DFT results

At the r2SCAN+rVV10 level, melt-quenched amorphous Nb2O5-SiO2 (33.3 mol% Nb2O5, balance SiO2) (remark: a learned potential made the glass) shows a density (d) of 3.150 g/cm^3, a Young's modulus of elasticity of 59.8 GPa, an average cation CN of 4.62, a mean bond length ⟨d⟩ of 1.800 Å and an E_form of -2.88 eV/atom.

At the r2SCAN+rVV10 level, amorphous As13Se48Te39 (remark: a learned potential made the glass) shows a density (d) of 5.027 g/cm^3, a Young's modulus of elasticity of 15.8 GPa, an average coordination number Z of 2.28, a mean bond length ⟨d⟩ of 2.583 Å and an E_form of 0.0678 eV/atom.

According to r2SCAN+rVV10, melt-quenched amorphous S31Ge28As27Te14 (remark: a learned potential made the glass) has a density (d) of 4.207 g/cm^3, a Young's modulus of elasticity of 27.7 GPa, an average coordination number Z of 2.82, a mean bond length ⟨d⟩ of 2.422 Å and an E_form of -0.0697 eV/atom.

According to r2SCAN+rVV10, amorphous Al38Hf33Mg29 oxide (remark: a learned potential made the glass) has a density (d) of 5.755 g/cm^3, a Young's modulus of elasticity of 145 GPa, an average cation CN of 5.27, a mean bond length ⟨d⟩ of 1.987 Å and an E_form of -3.34 eV/atom.